First-principles data

Crystal  Space group  System  Functional  Remark  Result  lab value
Y2Zn6Ge3  P-62m  -  r2SCAN+rVV10  -  formation energy -0.45 eV/atom  -
ω-Zr  P6/mmm, #191  -  r2SCAN  -  density 6.54 g/cm³; energy above competing phases 0 meV/atom; cohesive energy 5.68 eV/atom; states at Fermi level 0.88 per eV per atom  density 6.59 g/cm³ (ω); Zr (P63/mmc): cohesive energy 610 kJ/mol (enthalpy of atomisation)
RuSiP  P21/c, #14  -  r2SCAN  -  formation energy -0.36 eV/atom  -
Rb2Te2  Pbam, #55  -  r2SCAN+rVV10  -  lowest optical vibration at Γ 26 cm⁻¹; highest vibration at Γ, with the longitudinal shift 165 cm⁻¹  -
LiBi2  P4/mmm  -  r2SCAN+rVV10  -  volume 26.8 Å³/atom  -
KOCN  Ima2  -  HSE06  -  calculated band gap 6.49 eV  -
double perovskite NiMnIn2O6  -  transition: Curie  r2SCAN+U fit to orders  -  mean-field Curie temperature by the fit to orders 128 K; Curie-Weiss temperature by the fit to orders 119 K; magnon bandwidth by the fit to orders 60 meV; spin-wave stiffness by the fit to orders 51 meV Å²  -
Mg2ZnAsP  P2/m, #10  -  r2SCAN  without LO-TO splitting  highest zone-center phonon frequency 356 cm-1  -
CaZnNI  Pmma  -  r2SCAN  -  volume 25.5 Å³/atom  -
Rb2HfCl6  P-3m1, #164  -  r2SCAN+rVV10  -  density 3.76 g/cm³; energy above competing phases 8 meV/atom; cohesive energy 4.16 eV/atom  -
Rb2NaYSb2  P-4m2, #115  -  r2SCAN+rVV10  -  volume 37.6 Å³/atom  -
K2Na2BaSb2  R-3m, #166  -  r2SCAN+rVV10  -  formation energy -0.77 eV/atom  -
Pd5CdSe  P4/mmm  -  r2SCAN  -  formation energy -0.32 eV/atom  -
ScHfN2  R-3m  -  r2SCAN, from the optical spectrum  -  plasma energy of the free electrons 6.78 eV  -
BaPtZn4  P-6m2  -  r2SCAN+rVV10  -  volume 19.3 Å³/atom  -
HfTiO4  P21/c, #14  temperature: 300  Boltzmann equation in r2SCAN  -  mean lattice thermal conductivity in r2SCAN at 300 K 4.67 W/(m K); lattice thermal conductivity in its worst direction at 300 K by the Boltzmann equation in r2SCAN 3.77 W/(m K); ratio of the best direction's lattice thermal conductivity to the worst's at 300 K by the Boltzmann equation in r2SCAN 1.40; mean width of the phonons, as a share of their frequency, in r2SCAN at 300 K 2.0 %; share of the lattice thermal conductivity that is tunnelling between modes at 300 K by the Boltzmann equation in r2SCAN 12 %  -
antiperovskite Li3OBr  Pm-3m, #221  -  r2SCAN  -  formation energy -1.85 eV/atom  -
LiScSn2  P4/mmm  element: Sn  r2SCAN, harmonic  -  lowest optical phonon at Γ (negative if imaginary) by r2SCAN 90 cm⁻¹; highest phonon at Γ without the LO shift by r2SCAN 293 cm⁻¹; lowest phonon among the waves that double the cell (negative if imaginary) by r2SCAN 46 cm⁻¹; most imaginary phonon (negative, or 0 if there is none) by r2SCAN 0 cm⁻¹; top of the phonon spectrum by r2SCAN 306 cm⁻¹; mean phonon frequency by r2SCAN 158 cm⁻¹  -
ZnSnF6  R-3, #148  -  r2SCAN  -  density 4.66 g/cm³; energy above competing phases -78 meV/atom; cohesive energy 3.94 eV/atom  -
LaRhH3  P21/m, #11  -  r2SCAN  -  volume 11.8 Å³/atom  -
SrCdSi2O6  C2/c, #15  -  r2SCAN  -  formation energy -2.80 eV/atom  -
Na2BiCuCl6  R3, #146  -  HSE06  -  calculated least direct gap 3.76 eV  -
CsKCl2F2  I4mm, #107  -  r2SCAN, of the electrons alone, at long wavelengths  -  refractive index 1.582; birefringence 0.355  -
β-NbON  -  -  r2SCAN with independent particles and HSE06's gap, where absorption reaches 1 per μm  by direct transitions alone, 0.27 eV above the indirect gap  photon energy at which absorption reaches 1 per μm 3.03 eV  -